Calculated properties

Q: What does DFT-PBEsol give for CuScW2O8 in P2?
A: The density is 7.423 g/cm³, the mean distance to the nearest neighbour is 1.896 Å, the lattice constant a is 4.754 Å, the lattice constant b is 5.728 Å, the lattice constant c is 4.964 Å and the β of the conventional cell is 90.85 °.